Simulation summary

Formula & Symmetry & Case & Theory & Remark & Surface energy [J/m²] \\
\hline
GeC & P-6m2 & (11-20) surface, 8.0 Å film & SG4 & doubtful: it includes the strain energy of another functional's geometry & 1.9 \\
monoclinic Sr-Ag compound Sr$_2$Ag(0 0 1) surface & C2/m & d$_{slab}$ = 7.5 Å & BEEF-vdW & doubtful: it includes the strain energy of another functional's geometry & 0.5 \\
monoclinic Pd-Ni-Sn compound PdNi$_2$Sn$_4$(0 0 1) surface & C2/m & d$_{slab}$ = 10.1 Å & LDA & doubtful: it includes the strain energy of another functional's geometry & 1.3 \\
TaCo3 & P63/mmc & (0001) surface, 10.3 Å film & r2SCAN & - & 2.3 \\